First-principles data

| crystal | symmetry | theory | result |
|---|---|---|---|
| InCrF3 | No. 12 | HSE | calculated minimum vertical gap between the valence and conduction bands 1.60 eV |
| K2ScGaF6 | No. 225 | HSE | calculated minimum vertical gap between the valence and conduction bands 5.09 eV; calculated band-gap energy (incl. SOC) 5.09 eV |